First-principles data

According to PBEsol on HSE06 geometries, a C dangling bond (backed by three Si) with added NH2 (charge 0; 0.6 Å into the amorphous SiO2 from the interface at the C face (000-1) of 4H-SiC; nearest its centre are N at 0.3 Å, H at 1.0 Å and H at 1.0 Å) in a stack of SiO2 on the polar faces of 4H-SiC (remark: atoms' shifts narrowly missed their lab check; one small model of the interface) has an initial-state Si 2p binding energy shift due to the defect, for a single atom 3.4 Å from the defect centre of 0.08 eV, an initial-state C 1s binding energy shift due to the defect, for a single atom 3.6 Å from the defect centre of 0.06 eV, an initial-state Si 2p binding energy shift due to the defect, for a single atom 3.8 Å from the defect centre of 0.03 eV, an initial-state C 1s binding energy shift due to the defect, for a single atom 4.2 Å from the defect centre of 0.00 eV and an initial-state C 1s binding energy shift due to the defect, for a single atom 4.3 Å from the defect centre of 0.04 eV.